Compound  Symmetry  System  Method  Remark  Surface energy [J/m^2]
ScTiNi  #189  (10-10)-oriented surface, 3.6 Å slab  PBEsol+SOC  -  2.03
Co2PtNi  I4/mmm  (100) surface, 3.6 Å film  GGA-PBEsol  -  2.57
BiSF  #186  (11-20)-oriented surface, 4.0 Å slab  r2SCAN+rVV10  -  0.45
Hf2CuGe  #11  (110)-oriented surface, 9.0 Å slab  GGA-PBEsol  -  2.33
KLi2Sb  #59  (100)-oriented surface, 14.2 Å slab  HISS+SOC  doubtful: it includes the strain energy of another functional's geometry  0.52
Fe3Ir  #59  (100)-oriented surface, 8.0 Å slab  HSE  doubtful: it includes the strain energy of another functional's geometry  1.15
MgMnSi  #129  (100)-oriented surface, 3.8 Å slab  LDA  doubtful: it includes the strain energy of another functional's geometry  1.74
MgPd5Ag4  #123  (110)-oriented surface, 4.5 Å slab  r²SCAN  -  1.25